Calculated properties

NiCu3Ag2 (P-3m1) by PET-OMAD-S (machine-learned potential) => lowest optical-branch frequency at the BZ center (negative for an imaginary mode) 50.36 cm⁻¹
Y2N (R-3m) by rVV10 => lowest optical-branch frequency at the BZ center (negative for an imaginary mode) 35.86 cm⁻¹
TiNbCoSi2 (I-4m2) by HSE06 => lowest optical-branch frequency at the BZ center (negative for an imaginary mode) 96.08 cm⁻¹
Y4AsP2Te (Cmmm), cell parameters taken from Sc4AsP2Te by PBEsol => lowest optical-branch frequency at the BZ center (negative for an imaginary mode) 98.57 cm⁻¹
CuPtF6 (R-3) by r2SCAN => lowest optical-branch frequency at the BZ center (negative for an imaginary mode) -1117 cm⁻¹
SrCu4In (F-43m) by SevenNet-0 (machine-learned potential) => lowest optical-branch frequency at the BZ center (negative for an imaginary mode) 85.88 cm⁻¹
Ag2SnGeCl6 (R3) by r2SCAN => lowest optical-branch frequency at the BZ center (negative for an imaginary mode) 33.46 cm⁻¹, mean clamped-ion dielectric constant 3.512, directionally averaged long-wavelength refractive index 1.874, birefringence (n_e − n_o) -0.054
δ1-molybdenum mononitride by PET-MAD-S 1.6 (machine-learned potential) => lowest optical-branch frequency at the BZ center (negative for an imaginary mode) 302.3 cm⁻¹
SrCaPt3Zn (R3m), +1.5% uniaxial deformation along [1-100], cell otherwise fixed by PBEsol => lowest optical-branch frequency at the BZ center (negative for an imaginary mode) 75.20 cm⁻¹
Sn2GeSi5 (R3m) by PET-OMat-S (machine-learned potential) => lowest optical-branch frequency at the BZ center (negative for an imaginary mode) 44.79 cm⁻¹
Cd5S4Te (I-4m2) by PBEsol => lowest optical-branch frequency at the BZ center (negative for an imaginary mode) 29.72 cm⁻¹
InGa5Al2As8 (R3m) by r2SCAN => lowest optical-branch frequency at the BZ center (negative for an imaginary mode) 30.22 cm⁻¹